Calculated properties

InGaZnO4 in the amorphous state, O atom (bonded to 2 In, 1 Ga and 1 Zn; 3.11 Å from the defect) at an O vacancy (charge 0; the missing O was bonded to 2 In and 2 Zn; nearest metals In at 1.7 Å, Zn at 1.8 Å, In at 2.4 Å, Ga at 3.0 Å and Zn at 3.5 Å)
functional: DFT-r2SCAN
remark: such values missed their lab check; a learned potential made the glass; includes a lasting rearrangement of the glass
quadrupole coupling C_Q of ¹⁷O: 3.24 MHz
field-gradient asymmetry η: 0.77